First-principles data

r2SCAN+SOC run on NaCl-type thulium bismuthide (remark: The undoped crystal's own electrons and holes change the coefficient by 10 μV/K or more up to 10²¹ per cm³ at 300 K, up to 10²¹ at 600 K and up to 10²¹ at 900 K, and the second set's often at heavier doping and lower temperature too. Those values, of which some even have their sign reversed, hang on the overlap, and on giving electrons and holes the same relaxation time. r2SCAN can close a real gap. In the DFT code and without spin-orbit coupling, HSE06 gives these bands no gap) finished: undoped thermopower S at room temperature with relaxation time inversely proportional to the DOS = 1 μV K⁻¹, undoped thermopower S at 600 K with relaxation time inversely proportional to the DOS = 1 μV K⁻¹, undoped thermopower S at 900 K with relaxation time inversely proportional to the DOS = 2 μV K⁻¹
r2SCAN+SOC run on Sn3S4 [C2/m] (remark: The undoped crystal's own electrons and holes change the coefficient by 10 μV/K or more up to 10¹⁸ per cm³ at 600 K and up to 10¹⁹ at 900 K, and the second set's often at heavier doping and lower temperature too. Those values, of which some even have their sign reversed, hang on the gap, and on giving electrons and holes the same relaxation time. r2SCAN usually makes a gap too narrow. HSE06 gives these bands a gap of 0.73 eV) finished: undoped thermopower S at room temperature with relaxation time inversely proportional to the DOS = -448 μV K⁻¹, undoped thermopower S at 600 K with relaxation time inversely proportional to the DOS = -301 μV K⁻¹, undoped thermopower S at 900 K with relaxation time inversely proportional to the DOS = -218 μV K⁻¹
HSE06+SOC run on YWB4 [Pbam] finished: undoped thermopower S at room temperature with relaxation time inversely proportional to the DOS = 176 μV K⁻¹, undoped thermopower S at 600 K with relaxation time inversely proportional to the DOS = 104 μV K⁻¹, undoped thermopower S at 900 K with relaxation time inversely proportional to the DOS = 49 μV K⁻¹
r2SCAN+SOC run on cubic antiperovskite Sr3PN (remark: The undoped crystal's own electrons and holes change the coefficient by 10 μV/K or more up to 10¹⁸ per cm³ at 900 K, and the second set's often at heavier doping and lower temperature too. Those values hang on the gap, and on giving electrons and holes the same relaxation time. r2SCAN usually makes a gap too narrow. HSE06 gives these bands a gap of 1.29 eV) finished: undoped thermopower S at 600 K with relaxation time inversely proportional to the DOS = -416 μV K⁻¹, undoped thermopower S at 900 K with relaxation time inversely proportional to the DOS = -319 μV K⁻¹
HSE06 hybrid DFT run on TbAgSe2 [I4_1md] finished: undoped thermopower S at 900 K with relaxation time inversely proportional to the DOS = -736 μV K⁻¹
r2SCAN+SOC run on BaZnTiSe4 [P4/nbm] finished: undoped thermopower S at 900 K with relaxation time inversely proportional to the DOS = 555 μV K⁻¹
HSE06+SOC run on phosphorus [P-3m1] finished: undoped thermopower S at 600 K with relaxation time inversely proportional to the DOS = -338 μV K⁻¹, undoped thermopower S at 900 K with relaxation time inversely proportional to the DOS = -164 μV K⁻¹
r2SCAN+SOC run on YMgCuP2 [P3m1] (remark: The undoped crystal's own electrons and holes change the coefficient by 10 μV/K or more up to 10¹⁹ per cm³ at 600 K and up to 10¹⁹ at 900 K, and the second set's often at heavier doping and lower temperature too. Those values hang on the gap, and on giving electrons and holes the same relaxation time. r2SCAN usually makes a gap too narrow. HSE06 gives these bands a gap of 0.77 eV) finished: undoped thermopower S at room temperature with relaxation time inversely proportional to the DOS = 428 μV K⁻¹, undoped thermopower S at 600 K with relaxation time inversely proportional to the DOS = 239 μV K⁻¹, undoped thermopower S at 900 K with relaxation time inversely proportional to the DOS = 170 μV K⁻¹
r2SCAN+SOC run on half-Heusler YPdSb [F-43m] (remark: The undoped crystal's own electrons and holes change the coefficient by 10 μV/K or more up to 10¹⁸ per cm³ at 300 K, up to 10¹⁹ at 600 K and up to 10²⁰ at 900 K, and the second set's often at heavier doping and lower temperature too. Those values hang on the gap, and on giving electrons and holes the same relaxation time. HSE06 gives these bands a gap of 0.34 eV) finished: undoped thermopower S at room temperature with relaxation time inversely proportional to the DOS = 349 μV K⁻¹, undoped thermopower S at 600 K with relaxation time inversely proportional to the DOS = 192 μV K⁻¹, undoped thermopower S at 900 K with relaxation time inversely proportional to the DOS = 140 μV K⁻¹
r2SCAN+SOC run on chalcopyrite BeSiAs2 finished: undoped thermopower S at 600 K with relaxation time inversely proportional to the DOS = 215 μV K⁻¹, undoped thermopower S at 900 K with relaxation time inversely proportional to the DOS = 115 μV K⁻¹
r2SCAN+SOC run on Ag2InBS4 [I-4] finished: undoped thermopower S at 900 K with relaxation time inversely proportional to the DOS = -783 μV K⁻¹
r2SCAN+SOC run on monoclinic nickel diphosphide [C2/c] (remark: The undoped crystal's own electrons and holes change the coefficient by 10 μV/K or more up to 10¹⁹ per cm³ at 600 K and up to 10²⁰ at 900 K, and the second set's often at heavier doping and lower temperature too. Those values, of which some even have their sign reversed, hang on the gap, and on giving electrons and holes the same relaxation time. r2SCAN usually makes a gap too narrow) finished: undoped thermopower S at room temperature with relaxation time inversely proportional to the DOS = -791 μV K⁻¹, undoped thermopower S at 600 K with relaxation time inversely proportional to the DOS = -398 μV K⁻¹, undoped thermopower S at 900 K with relaxation time inversely proportional to the DOS = -268 μV K⁻¹